Simulation summary

When Cd on C's site in C in Fd-3m (charge -1, spin 1/2, about C3v symmetry, nucleus: C with 4 C at 1.52 to 1.54 Å, 3.67 Å from the atom with the most spin, mean of 3 alike) is calculated with DD-PBE0 on HSE06 geometries, the isotropic ¹³C hyperfine coupling constant is 6.49 MHz, the anisotropic ¹³C HFC A_aniso (A∥ = A_iso + 2A_aniso) is 1.28 MHz and the local spin population from Voronoi analysis is 0.008 electrons.
When a Fe-on-Si substitution in 3C-SiC in F-43m (3C polytype, charge +1, spin 1/2, about D2d symmetry, nucleus: C with 4 Si at 1.88 to 1.89 Å, 3.62 Å from the atom with the most spin, mean of 4 alike) is calculated with HSE06 (remark: the ground state is unsure; may be spin-contaminated), the isotropic ¹³C hyperfine coupling constant is 1.61 MHz, the anisotropic ¹³C HFC A_aniso (A∥ = A_iso + 2A_aniso) is 0.78 MHz and the local spin population from Voronoi analysis is 0.001 electrons.